{"formula": "V₅Fe₄B₂", "sg": "Cmmm", "case": "double counting: fixed, bands: r2scan, kelvin: 600", "xc": "r2SCAN+DMFT at 600 K with a fixed double counting, paramagnetic", "paramagnet's gap by DMFT [eV]": 0.0, "paramagnet's largest lasting local moment along one axis by DMFT [μB]": 0.83, "largest instantaneous local moment along one axis by DMFT [μB]": 1.89}
{"formula": "La₂NbO₅", "sg": "P4₂/m", "xc": "r2SCAN", "density [g/cm³]": 5.98, "energy above competing phases [meV/atom]": 53, "cohesive energy [eV/atom]": 6.98}